{"formula": "InGaN2", "sg": "I-42d, tetragonal", "xc": "r2SCAN", "frequency of the most intense IR-active phonon [cm⁻¹]": 498, "absolute infrared intensity of the most intense band [km/mol]": 2258, "sum of infrared (IR) band intensities [km/mol]": 3884, "highest longitudinal-optic (LO) polar mode frequency [cm⁻¹]": 670}
{"formula": "Ag2VO(P2O7)", "sg": "P21/c, monoclinic", "xc": "r²SCAN+U and HSE06", "frequency of the most intense IR-active phonon [cm⁻¹]": 1058, "absolute infrared intensity of the most intense band [km/mol]": 1337, "sum of infrared (IR) band intensities [km/mol]": 10261, "highest longitudinal-optic (LO) polar mode frequency [cm⁻¹]": 1211}
{"formula": "BaCe2MnS5", "sg": "I4/mcm, tetragonal", "xc": "r²SCAN and PBEsol+U", "frequency of the most intense IR-active phonon [cm⁻¹]": 128, "absolute infrared intensity of the most intense band [km/mol]": 1601, "sum of infrared (IR) band intensities [km/mol]": 4576, "highest longitudinal-optic (LO) polar mode frequency [cm⁻¹]": 400}
{"formula": "PbC12N4H10Cl2", "sg": "P-1, triclinic", "xc": "r²SCAN+rVV10 and r²SCAN", "frequency of the most intense IR-active phonon [cm⁻¹]": 1629, "absolute infrared intensity of the most intense band [km/mol]": 507, "sum of infrared (IR) band intensities [km/mol]": 2804, "highest longitudinal-optic (LO) polar mode frequency [cm⁻¹]": 3191}